Simulation summary

AgCuLa [No. 12] | r2SCAN | lanthanum 5d occupation number per atom 2.4 | centre of gravity of the occupied La 5d states with respect to the Fermi energy -2.12 eV | lanthanum 4f occupation number per atom 0.2 | centre of gravity of the occupied La 4f states with respect to the Fermi energy -1.85 eV | copper 3d occupation number per atom 9.7 | centre of gravity of the occupied Cu 3d states with respect to the Fermi energy -3.16 eV
UCa₂Rb₃O₆ [No. 12] | r2SCAN+U | oxygen 2p occupation number per atom 5.1 | barycentre of the filled part of the O 2p band referenced to the valence band edge E_v -2.60 eV
Cs₂Ni(SO₄)₂·6H₂O [No. 14] | r2SCAN+U | cesium 5p occupation number per atom 6.0 | barycentre of the filled part of the Cs 5p band referenced to the valence band edge E_v -5.82 eV | nickel 3d occupation number per atom 8.2 | barycentre of the filled part of the Ni 3d band referenced to the valence band edge E_v -1.81 eV | hydrogen 1s occupation number per atom 0.4 | barycentre of the filled part of the H 1s band referenced to the valence band edge E_v -7.08 eV
ZnRu₅Sc₆ [No. 71] | r2SCAN | scandium 3d occupation number per atom 1.9 | centre of gravity of the occupied Sc 3d states with respect to the Fermi energy -1.83 eV | ruthenium 4d occupation number per atom 7.6 | centre of gravity of the occupied Ru 4d states with respect to the Fermi energy -1.76 eV | zinc 3d occupation number per atom 9.9 | centre of gravity of the occupied Zn 3d states with respect to the Fermi energy -7.27 eV
Mo₂AcO₇F [No. 13] | r2SCAN | oxygen 2p occupation number per atom 4.7 | barycentre of the filled part of the O 2p band referenced to the valence band edge E_v -1.88 eV | fluorine 2p occupation number per atom 5.5 | barycentre of the filled part of the F 2p band referenced to the valence band edge E_v -2.56 eV
GaFeF₅ [No. 71] | r2SCAN+U | iron 3d occupation number per atom 6.1 | barycentre of the filled part of the Fe 3d band referenced to the valence band edge E_v -3.10 eV | gallium 4s occupation number per atom 0.4 | barycentre of the filled part of the Ga 4s band referenced to the valence band edge E_v -8.67 eV | gallium 4p occupation number per atom 0.5 | barycentre of the filled part of the Ga 4p band referenced to the valence band edge E_v -6.33 eV
YPd6Ge4 [P-6m2] | r2SCAN | yttrium 4d occupation number per atom 2.1 | centre of gravity of the occupied Y 4d states with respect to the Fermi energy -2.87 eV | palladium 4d occupation number per atom 9.3 | centre of gravity of the occupied Pd 4d states with respect to the Fermi energy -3.80 eV | germanium 4s occupation number per atom 1.4 | centre of gravity of the occupied Ge 4s states with respect to the Fermi energy -9.45 eV
Co₄CaO₈ [No. 12] | r2SCAN+U | cobalt 3d occupation number per atom 7.0 | barycentre of the filled part of the Co 3d band referenced to the valence band edge E_v -2.81 eV | oxygen 2p occupation number per atom 4.9 | barycentre of the filled part of the O 2p band referenced to the valence band edge E_v -3.21 eV
SrCs₂As₂O₇ [No. 15] | r2SCAN | cesium 5p occupation number per atom 6.0 | barycentre of the filled part of the Cs 5p band referenced to the valence band edge E_v -6.01 eV | arsenic 4s occupation number per atom 0.5 | barycentre of the filled part of the As 4s band referenced to the valence band edge E_v -7.70 eV | arsenic 4p occupation number per atom 1.2 | barycentre of the filled part of the As 4p band referenced to the valence band edge E_v -3.95 eV
PaCe₃Na₃S₈ [No. 166] | r2SCAN+rVV10 | sulfur 3p occupation number per atom 4.7 | barycentre of the filled part of the S 3p band referenced to the valence band edge E_v -3.51 eV
Ga₂Y₄O₉ [No. 14] | r2SCAN | yttrium 4d occupation number per atom 1.1 | barycentre of the filled part of the Y 4d band referenced to the valence band edge E_v -2.10 eV | gallium 4s occupation number per atom 0.5 | barycentre of the filled part of the Ga 4s band referenced to the valence band edge E_v -5.03 eV | gallium 4p occupation number per atom 0.8 | barycentre of the filled part of the Ga 4p band referenced to the valence band edge E_v -2.89 eV
CrMn₂K₂O₆ [No. 5] | r2SCAN+U | potassium 3p occupation number per atom 5.9 | barycentre of the filled part of the K 3p band referenced to the valence band edge E_v -13.65 eV | manganese 3d occupation number per atom 4.9 | barycentre of the filled part of the Mn 3d band referenced to the valence band edge E_v -4.34 eV | chromium 3d occupation number per atom 4.1 | barycentre of the filled part of the Cr 3d band referenced to the valence band edge E_v -2.50 eV
MnLaC₂ [No. 38] | r2SCAN | lanthanum 5d occupation number per atom 2.0 | centre of gravity of the occupied La 5d states with respect to the Fermi energy -3.22 eV | lanthanum 4f occupation number per atom 0.2 | centre of gravity of the occupied La 4f states with respect to the Fermi energy -2.12 eV | manganese 3d occupation number per atom 5.5 | centre of gravity of the occupied Mn 3d states with respect to the Fermi energy -2.74 eV
CoCa₆N₅ [No. 193] | r2SCAN | cobalt 3d occupation number per atom 7.2 | barycentre of the filled part of the Co 3d band referenced to the valence band edge E_v -3.74 eV | nitrogen 2p occupation number per atom 4.7 | barycentre of the filled part of the N 2p band referenced to the valence band edge E_v -1.93 eV
Au₃CuLa₂ [No. 25] | r2SCAN | gold 5d occupation number per atom 9.6 | centre of gravity of the occupied Au 5d states with respect to the Fermi energy -4.87 eV
NiSi2 [Cmce] | r2SCAN | nickel 3d occupation number per atom 8.9 | centre of gravity of the occupied Ni 3d states with respect to the Fermi energy -3.80 eV | silicon 3p occupation number per atom 2.8 | centre of gravity of the occupied Si 3p states with respect to the Fermi energy -5.47 eV
half-Heusler RhMnSb | r2SCAN | manganese 3d occupation number per atom 5.5 | centre of gravity of the occupied Mn 3d states with respect to the Fermi energy -2.85 eV | rhodium 4d occupation number per atom 8.6 | centre of gravity of the occupied Rh 4d states with respect to the Fermi energy -2.72 eV | antimony 5s occupation number per atom 1.6 | centre of gravity of the occupied Sb 5s states with respect to the Fermi energy -9.98 eV
Ir₄La₂Ge₃Sb [No. 115] | r2SCAN | germanium 4s occupation number per atom 1.4 | centre of gravity of the occupied Ge 4s states with respect to the Fermi energy -9.39 eV | germanium 4p occupation number per atom 2.8 | centre of gravity of the occupied Ge 4p states with respect to the Fermi energy -3.97 eV | antimony 5s occupation number per atom 1.4 | centre of gravity of the occupied Sb 5s states with respect to the Fermi energy -10.58 eV
iridium pernitride [No. 14] | r2SCAN | iridium 5d occupation number per atom 7.0 | barycentre of the filled part of the Ir 5d band referenced to the valence band edge E_v -3.63 eV | nitrogen 2p occupation number per atom 3.6 | barycentre of the filled part of the N 2p band referenced to the valence band edge E_v -5.80 eV
PbH₂F₁₄As₂ [No. 2] | r2SCAN+rVV10 | arsenic 4p occupation number per atom 0.9 | barycentre of the filled part of the As 4p band referenced to the valence band edge E_v -5.06 eV | hydrogen 1s occupation number per atom 0.3 | barycentre of the filled part of the H 1s band referenced to the valence band edge E_v -5.68 eV | fluorine 2p occupation number per atom 5.5 | barycentre of the filled part of the F 2p band referenced to the valence band edge E_v -2.31 eV
C₁₀H₁₅Cl₂N₃Zn [No. 2] | r2SCAN+rVV10 | nitrogen 2p occupation number per atom 3.5 | barycentre of the filled part of the N 2p band referenced to the valence band edge E_v -4.38 eV | hydrogen 1s occupation number per atom 0.7 | barycentre of the filled part of the H 1s band referenced to the valence band edge E_v -5.45 eV | zinc 3d occupation number per atom 10 | barycentre of the filled part of the Zn 3d band referenced to the valence band edge E_v -4.79 eV
Ca2Pt4GaAl3 [P-4m2] | r2SCAN | platinum 5d occupation number per atom 9.1 | centre of gravity of the occupied Pt 5d states with respect to the Fermi energy -3.92 eV | gallium 4s occupation number per atom 1.2 | centre of gravity of the occupied Ga 4s states with respect to the Fermi energy -6.89 eV | gallium 4p occupation number per atom 2.3 | centre of gravity of the occupied Ga 4p states with respect to the Fermi energy -3.67 eV
Ga₂Zn₄Sc₃ [No. 12] | r2SCAN | scandium 3d occupation number per atom 2.1 | centre of gravity of the occupied Sc 3d states with respect to the Fermi energy -1.76 eV | zinc 3d occupation number per atom 9.9 | centre of gravity of the occupied Zn 3d states with respect to the Fermi energy -7.50 eV | gallium 4s occupation number per atom 1.4 | centre of gravity of the occupied Ga 4s states with respect to the Fermi energy -6.85 eV
Cs2RbNp3O12 [R-3m] | r2SCAN | cesium 5p occupation number per atom 5.9 | barycentre of the filled part of the Cs 5p band referenced to the valence band edge E_v -6.55 eV | rubidium 4p occupation number per atom 6.0 | barycentre of the filled part of the Rb 4p band referenced to the valence band edge E_v -8.98 eV | neptunium 6d occupation number per atom 1.7 | barycentre of the filled part of the Np 6d band referenced to the valence band edge E_v -3.46 eV